1. ZrO2, (100) film, about 10 Å thick, with S for the outermost O: PBE ionization potential 6.58 eV
2. orthorhombic GeSiO4 (space group Cmmm), (100) face, d_slab = 9.1 Å: PBEsol ionization potential 7.79 eV
3. Zn2SSe (space group P3m1), (11-20) surface, 9.6 Å film: HSE06@PBE ionization potential 6.52 eV
4. tetragonal Hg2Cd3SeTe4 (space group I-4m2), (100) face, d_slab = 4.6 Å: WC ionization potential 5.28 eV
5. orthorhombic SnBa2 (space group Pnma), (010) face, d_slab = 11.1 Å: PBE+D3(BJ) ionization potential 2.44 eV
6. monoclinic AlGaNP (space group Cm), (010) face, d_slab = 8.7 Å: PBE+D3 ionization potential 4.80 eV
7. SnGe4STe4 (space group R3m), (11-20) surface, 6.3 Å film: PBEsol ionization potential 4.71 eV
8. 2H-copper aluminum oxide (space group P63/mmc), (11-20) face, d_slab = 5.8 Å: PBE ionization potential 4.84 eV